When ordered Hf₀.₅Ti₀.₅Si₀.₅Ge₀.₅ in Pm, monoclinic is calculated with DFT-PBEsol, the density of states N(E) averaged over approximately E_F ± 0.2 eV is 0.333 states/eV per atom.
We ran DFT-PBEsol on HfTiSi4 in Pm and found that its density of states N(E) averaged over approximately E_F ± 0.4 eV is 0.282 states/eV per atom.